Computed values

Formula; Symmetry; Theory; Result
Zr2NiZn6; P-3m1; DFT (r2SCAN); "4d-projected electron count per Zr site in the occupied bands 3.7; mean energy of the filled zirconium 4d states measured from the Fermi level -1.79 eV; 3d-projected electron count per Ni site in the occupied bands 9.0; mean energy of the filled nickel 3d states measured from the Fermi level -1.93 eV; 3d-projected electron count per Zn site in the occupied bands 9.9; mean energy of the filled zinc 3d states measured from the Fermi level -7.48 eV"
Mg6YLa; R-3m, no. 166; DFT (r2SCAN); "real part of the dielectric function at 633 nm 0.19; imaginary relative permittivity (2nk) at 633 nm 23"